At the r2SCAN+rVV10 level, the reaction Mo(MeCp)(CO)2(NO) → O* + C8H7MoNO2* (Mo(MeCp)(CO)2(NO) = dicarbonyl(methylcyclopentadienyl)(nitrosyl)molybdenum) at a full inhibitor layer of acetylacetone (enol) (bound by Hacac → C5H7O2* + ½ H2; 3.4 per nm²), less one molecule per cell, on bare TiN(100) (1.78 nm² cell) shows a Bader net atomic charge of the reacting Ti at the saddle point of 2.01 e, a Bader net atomic charge of the reacting N at the saddle point of -0.88 e and a Bader net atomic charge of the reacting O at the saddle point of -0.87 e.
According to r2SCAN+rVV10, the etch step *TiCl2 + HCl(g) → *TiCl2-Cl + H (on 1 O) (HCl splitting its H-Cl bond) on chlorinated rutile TiO2(110), with 2.6 terminal Cl and 2.6 bridging Cl per nm² (at a site where one Ti atom starts bonded to O at 1.83, O at 1.84, O at 1.96, O at 2.01, Cl at 2.47, Cl at 2.50 Å, 1.15 nm² cell) (remark: includes the strain of a crowded layer; sensitive to the slab's thickness; the saddle covers only a later part of the step) has a QTAIM charge of the reacting Ti atom in the transition state of 2.26 e, a QTAIM charge of the reacting O atom in the transition state of -1.25 e, a QTAIM charge of the reacting Cl atom in the transition state of -0.43 e and a QTAIM charge of the reacting H atom in the transition state of 0.43 e.